Within DFT (r2SCAN), Fe2NiSi in F-43m is found to have a bulk modulus of 211 GPa.

Within DFT (PBE), LiGaO2 in Pna21 is found to have a bulk modulus of 85 GPa.